Compound; Space group; System; Method; Result
hexagonal CuTmSi; #194; -; PBE; "calculated density 8.02 g/cm³; formation energy with respect to competing phases -47 meV/atom; total density of states (TDOS) at EF 0.37 per eV per atom"
orthorhombic AgNaRb₂Te₂; #49; -; PBE; "calculated density 4.30 g/cm³; atomisation energy per atom 2.47 eV atom⁻¹"
Mn2GeO5; C2/c; -; r2SCAN; "calculated density 4.56 g/cm³; formation energy with respect to competing phases 62 meV/atom; atomisation energy per atom 4.98 eV atom⁻¹"
tetragonal Ge₂SiO₆; #136; -; r2SCAN+rVV10; "calculated density 5.69 g/cm³; formation energy with respect to competing phases 45 meV/atom; atomisation energy per atom 5.58 eV atom⁻¹"
tetragonal GaTi₅Y₂Ge₂; #139; -; PBE; "calculated density 5.49 g/cm³; formation energy with respect to competing phases 23 meV/atom; atomisation energy per atom 5.02 eV atom⁻¹; total density of states (TDOS) at EF 1.35 per eV per atom"
monoclinic Tm₄N₂S₃; #12; -; r2SCAN; "calculated density 7.33 g/cm³; formation energy with respect to competing phases -11 meV/atom"
monoclinic AuCuSeS₃; #11; -; r2SCAN+rVV10; "calculated density 6.14 g/cm³; atomisation energy per atom 3.42 eV atom⁻¹"
monoclinic Be₂Zn₃O₅; #4; -; PBE; "calculated density 4.97 g/cm³; formation energy with respect to competing phases 36 meV/atom; atomisation energy per atom 4.55 eV atom⁻¹"
orthorhombic NiCuS₆; #18; -; r2SCAN+rVV10; "calculated density 3.85 g/cm³; formation energy with respect to competing phases 59 meV/atom; atomisation energy per atom 3.63 eV atom⁻¹; total density of states (TDOS) at EF 0.52 per eV per atom"
Ba3Pt2AuAs3; P-62m; -; r2SCAN; "calculated density 8.48 g/cm³; atomisation energy per atom 4.40 eV atom⁻¹; total density of states (TDOS) at EF 0.34 per eV per atom"
rhombohedral U₂NaO₆; #146; -; r2SCAN+U; "calculated density 7.04 g/cm³; formation energy with respect to competing phases 54 meV/atom"
tetragonal LaB₂C₂; #140; -; PBE; "calculated density 5.27 g/cm³; formation energy with respect to competing phases 3 meV/atom; atomisation energy per atom 6.93 eV atom⁻¹; total density of states (TDOS) at EF 0.17 per eV per atom"
tetragonal InAu₂Pa₂; #127; treated as non-magnetic; r2SCAN; "calculated density 13.72 g/cm³; atomisation energy per atom 4.75 eV atom⁻¹; total density of states (TDOS) at EF 1.535 per eV per atom"
CsAuF3; I4/mcm; -; r2SCAN+rVV10; "calculated density 6.73 g/cm³; formation energy with respect to competing phases 66 meV/atom; atomisation energy per atom 3.37 eV atom⁻¹"
monoclinic Pt₂MnLu₂; #15; -; r2SCAN; "calculated density 13.26 g/cm³; atomisation energy per atom 5.68 eV atom⁻¹; total density of states (TDOS) at EF 0.534 per eV per atom"
orthorhombic TlCu₂La₂; #65; -; PBE; "calculated density 8.07 g/cm³; atomisation energy per atom 3.80 eV atom⁻¹; total density of states (TDOS) at EF 0.95 per eV per atom"
tetragonal MnLiKTe₂; #119; -; r2SCAN+rVV10; "calculated density 4.09 g/cm³; formation energy with respect to competing phases -12 meV/atom; atomisation energy per atom 3.23 eV atom⁻¹"
L12 LaTl3; Pm-3m; -; r2SCAN; "calculated density 10.86 g/cm³; formation energy with respect to competing phases -65 meV/atom; atomisation energy per atom 2.97 eV atom⁻¹; total density of states (TDOS) at EF 0.54 per eV per atom"
monoclinic WFe₂Cs₂O₇; #5; -; PBE; "calculated density 4.36 g/cm³; formation energy with respect to competing phases 35 meV/atom; atomisation energy per atom 5.26 eV atom⁻¹"
monoclinic CdS₂O₇; #5; -; r2SCAN; "calculated density 3.44 g/cm³; atomisation energy per atom 4.08 eV atom⁻¹"
orthorhombic TaGaO₄; #30; -; r2SCAN; "calculated density 8.19 g/cm³; formation energy with respect to competing phases 27 meV/atom; atomisation energy per atom 6.35 eV atom⁻¹"
monoclinic TcO₅S; #15; -; r2SCAN; "calculated density 3.97 g/cm³; atomisation energy per atom 4.71 eV atom⁻¹"
rhombohedral InAu₃Na₂; #166; -; PBE; "calculated density 9.46 g/cm³; formation energy with respect to competing phases -1 meV/atom; atomisation energy per atom 2.61 eV atom⁻¹; total density of states (TDOS) at EF 0.32 per eV per atom"
monoclinic ThHgF₆; #11; -; r2SCAN; "calculated density 8.41 g/cm³; atomisation energy per atom 4.84 eV atom⁻¹"